First-principles data

ωB97M-V//r²SCAN+rVV10 gives Mo(CO)6 adsorbed on a full inhibitor layer of butylphosphonic acid (bound by BuPO3H2 + OH* → PC4H10O3* + H2O; 3.4 per nm²) on OH-terminated amorphous SiO2 (4.1 OH nm⁻²) (simulation cell cross-section 1.45 nm²) (remark: not checked against measurements; one patch of a glass that a learned potential made; the slab has a lower form) an energy change on adsorption of the intact molecule (negative if bound) of -0.89 eV.
optB88-vdW//r²SCAN+rVV10 predicts that triethylaluminium adsorbed on clean W(110) (simulation cell cross-section 1.13 nm²) (remark: not checked against measurements; a lower, reacted state exists) has an energy change on adsorption of the intact molecule (negative if bound) of -2.13 eV.
ωB97M-V//r²SCAN+rVV10 predicts that HfCl4 adsorbed on OH-terminated amorphous Al2O3 (7.2 OH nm⁻²) (simulation cell cross-section 1.11 nm²) (remark: not checked against measurements; includes a surface proton's move; one patch of a glass that a learned potential made; the slab has a lower form) has an energy change on adsorption of the intact molecule (negative if bound) of -2.84 eV.
HSE06-D3(BJ)//r²SCAN+rVV10 gives tetrakis(dimethylamido)hafnium adsorbed on a full inhibitor layer of pivalic acid (bound by tBuCOOH + OH* → C5H9O2* + H2O; 3.3 per nm²), less one molecule per cell, on OH-terminated amorphous HfO2 (6.7 OH nm⁻²) (simulation cell cross-section 1.19 nm²) (remark: not checked against measurements; one patch of a glass that a learned potential made) an energy change on adsorption of the intact molecule (negative if bound) of -1.14 eV.